Calculations on La4Rh4AgAu (C2/m) with PET-OMat-S (machine-learned potential) yield a bulk modulus of 73 GPa.
Calculations on ordered GeS<sub>0.2</sub>Se<sub>0.8</sub> (I4/mmm, No. 139) with MACE-MPA-0 (machine-learned potential) yield a bulk modulus of 62 GPa.
Calculations on Cd<sub>3</sub>Pt<sub>2</sub>Sr (P6/mmm, No. 191) with HSE06 yield a bulk modulus of 79 GPa.
Calculations on Ag<sub>2</sub>S<sub>3</sub>SeSnZn (Cm, No. 8) with PET-OMAD-S+D3(BJ) (machine-learned potential) yield a bulk modulus of 65 GPa.
With PBEsol, we obtain for PtRh<sub>2</sub>W<sub>3</sub> (P4/mmm, No. 123) a bulk modulus of 325 GPa.
With PBEsol, we obtain for MgHf2Sn (P4/mmm) a bulk modulus of 98 GPa.
Calculations on In<sub>2</sub>LiNbO<sub>6</sub> (R3, No. 146) with PBEsol yield a bulk modulus of 89 GPa.
With PET-OMat-S (machine-learned potential), we obtain for Pd<sub>3</sub>V<sub>2</sub> (I4/mmm, No. 139) a bulk modulus of 177 GPa.